{"compound": "Au8Pb2Sb", "space_group": "C2/m", "method": "r2SCAN", "average distance from the Pb site to its 10 nearest neighbors [Å]": 3.082}